Calculated properties

Q: What does DFT (r2SCAN) give for half-Heusler ZrCoSb [F-43m]?
A: The calculated density is 8.09 g cm⁻³, the E_compound − E_competing phases is -222 meV/atom and the cohesion energy is 5.09 eV per atom.

Task: estimate the hybrid DFT (HSE06) result for rock-salt YN.
Answer: E_form -1.81 eV per atom
In the lab, it shows a formation enthalpy of -301 kJ/mol (298 K).